LAK on r2SCAN geometries run on amorphous InGaZnO4 (cooled at 3 K/ps), O atom (bonded to 2 Ga and 1 Zn; 3.24 Å from the defect) at an O vacancy holding one H (charge -1; as H on metal; the missing O was bonded to 1 In, 1 Ga and 2 Zn; nearest metals Ga at 1.7 Å, Zn at 1.9 Å, In at 2.4 Å, Zn at 2.5 Å and Ga at 3.5 Å) (remark: such values missed their lab check; a learned potential made the glass; it may ionize in a larger cell; metals trap two of the electrons, and in HSE06 such forms are almost never as stable as charge +1) finished: NQCC C_Q for ¹⁷O = 4.04 MHz